Calculated properties

tetragonal Hf₃ZrO₈ (space group I4̄2m) was studied in HSE06@PBE, where its calculated band gap equals 6.40 eV.
tetragonal NbN (niobium nitride) (space group I4₁md) ((001) in-plane biaxial strain of -0.75%) was studied in PBE0@PBE, where its calculated band gap equals 1.45 eV. Experimentally, unstrained NbN (δ, cubic, Fm-3m) has a band gap of 0 eV (a metal, no gap).